First-principles data

At the r²SCAN+rVV10 level, the reaction Ge-H* + Ge2H6 → Ge-GeH2(GeH3)* + H2 on 2×1-reconstructed Ge(100) with both atoms of each dimer terminated by one H apiece (1.28 nm² cell) shows a length of the new Ge-Ge bond in the product of 2.43 Å.